When LiAg2F4 (Fddd) is calculated with r²SCAN (remark: the magnetic order is undecided), the net magnetization is 0.14 μB/atom.
We ran r²SCAN on Sc3GaO6 (R-3) and found that its net magnetization is 0.00 μB/atom.
We ran r²SCAN on TiSe5 (Cmcm) and found that its net magnetization is 0.00 μB/atom.
We ran r²SCAN+rVV10 on CuMn5Te8 (F-43m) and found that its net magnetization is 1.43 μB/atom.
We ran HSE on SrMn4O8 (P2_1/c) (remark: the magnetic order is undecided) and found that its net magnetization is 0.00 μB/atom.
When cadmium gallate (Imma) is calculated with r²SCAN, the net magnetization is 0.00 μB/atom.
We ran r²SCAN on Mg7Ga (P-6m2) and found that its net magnetization is 0.00 μB/atom.
When TiTaTe4 (P-3m1) is calculated with r²SCAN+rVV10, the net magnetization is 0.00 μB/atom.
When magnesium selenate (Pnma) is calculated with r²SCAN, the net magnetization is 0.00 μB/atom.
We ran r²SCAN+rVV10 on BaSe2S (P2_1) and found that its net magnetization is 0.00 μB/atom.
When CoIr (P-6m2) is calculated with r²SCAN, the net magnetization is 1.30 μB/atom.
We ran HSE06+D3 on AgZnInSe3 (Cm) and found that its net magnetization is 0.00 μB/atom.
When PbSc3N2 (P63/mmc) is calculated with GGA-PBEsol, the net magnetization is 0.00 μB/atom.
We ran GGA-PBEsol on AgAlSnTe4 (I-4) and found that its net magnetization is 0.00 μB/atom.
We ran r²SCAN on TiTaN (P3m1) and found that its net magnetization is 0.00 μB/atom.
When CaCu2P2 (I4/mmm) is calculated with r²SCAN, the net magnetization is 0.00 μB/atom.
When CaIr3 (Pm-3m) is calculated with r²SCAN, the net magnetization is 0.00 μB/atom.
When rock-salt lithium chloride (Fm-3m) is calculated with r²SCAN, the net magnetization is 0.00 μB/atom.
We ran r²SCAN on Zr2BS (P63/mmc) and found that its net magnetization is 0.00 μB/atom.
We ran vdW-DF-cx on aluminum monotelluride (Fm-3m) and found that its net magnetization is 0.00 μB/atom.
When ZrNCl (R-3m) is calculated with r²SCAN+rVV10, the net magnetization is 0.00 μB/atom.
When Cr2F5 (C2/c) is calculated with r²SCAN, the net magnetization is 0.00 μB/atom.
When Heusler Fe2VGa is calculated with r²SCAN, the net magnetization is 0.00 μB/atom.
When Na3FeO3 (P2_1/c) is calculated with r²SCAN+U, the net magnetization is 0.00 μB/atom.
When La2MgIr2 (C2/c) is calculated with r²SCAN, the net magnetization is 0.00 μB/atom.
When BaSr2Y2Cu2PtO10 (Cm) is calculated with r²SCAN+U, the net magnetization is 0.00 μB/atom.
We ran PBE0 on Fe4O5 (Cmcm) (remark: the magnetic order is undecided) and found that its net magnetization is 0.50 μB/atom.
We ran r²SCAN on lithium nickel oxide (C2/m) (remark: the magnetic order is undecided) and found that its net magnetization is 0.00 μB/atom.
We ran r²SCAN on YCuTe2 (P3m1) and found that its net magnetization is 0.00 μB/atom.
We ran r²SCAN on ZrRhAs (F-43m) and found that its net magnetization is 0.00 μB/atom.
When arsenic pentasulfide (Fdd2) is calculated with r²SCAN+rVV10, the net magnetization is 0.00 μB/atom.
When La2Ge2Si (Cmcm) is calculated with r²SCAN, the net magnetization is 0.00 μB/atom.